{"compound": "NbWAlC", "space_group": "P-6m2", "system": "neutral Nb-on-W antisite, 32-atom cell", "method": "GGA-PBE", "density of electronic states g(E) within roughly 0.4 eV on either side of the Fermi level [states/eV per atom]": 0.434}
{"compound": "ordered Ge0.5Si2Sn0.5C2", "space_group": "Cm", "system": "neutral C vacancy defect (v_C) (site 1 of 4), 30-atom cell", "method": "r²SCAN", "density of electronic states g(E) within roughly 0.4 eV on either side of the Fermi level [states/eV per atom]": 0.179}
{"compound": "lanthanum lutetium oxide(11-20)", "space_group": "P3m1", "system": "3.8 Å film", "method": "GGA-PBE", "average distance from each atom to its closest neighbor [angstrom]": 2.145, "geometric slab thickness excluding atomic radii [angstrom]": 2.623, "closest atom–atom distance [angstrom]": 2.098}
{"compound": "VGaO3", "space_group": "R-3", "method": "vdW-DF2", "total magnetic moment per atom [μ_B/atom]": 0.40}
{"compound": "niobium disulfide", "space_group": "P6_3mc", "system": "2D sheet, 3 layers", "method": "GGA-PBEsol", "E_vac − EF [eV]": 5.40}
{"compound": "AuAg9InSn", "space_group": "P4mm", "system": "neutral Ag vacancy (next to 8 Ag and 4 Au), 24-atom cell", "method": "AM05", "density of electronic states g(E) within roughly 0.4 eV on either side of the Fermi level [states/eV per atom]": 0.306}
{"compound": "NiIr", "space_group": "P4/mmm", "method": "GGA-PBEsol", "density [g/cm^3]": 16.95, "average distance from each atom to its closest neighbor [angstrom]": 2.569, "avg. distance from Ir to its 12 NNs [angstrom]": 2.592, "avg. distance from Ni to its 12 NNs [angstrom]": 2.592}
{"compound": "ordered ZnSe0.5Te0.5", "space_group": "P3m1", "method": "r²SCAN", "cell volume per atom [Å3/atom]": 25.6}